Fe4Cu5 (I4/mmm) by PBEsol+SOC → density of states within about 0.2 eV of the Fermi level 0.651 states/eV per atom, largest spin moment on one atom 2.426 μB, largest orbital moment on one atom, in size 0.048 μB
Ag2CdZn3AlGaS8 (P1) by B1WC → calculated band gap 2.75 eV
Al<sub>6</sub>SbAsTe<sub>4</sub> (No. 12) by HISS → calculated band gap 0.00 eV
Rb<sub>2</sub>SeO<sub>2</sub>F<sub>4</sub> (No. 139) by PBEsol → shear modulus (Hill average) 8.04 GPa, Young's modulus (Hill average) 21.06 GPa, Poisson's ratio (Hill average) 0.310, longitudinal speed of sound in a polycrystal 2.782 km/s, transverse speed of sound in a polycrystal 1.460 km/s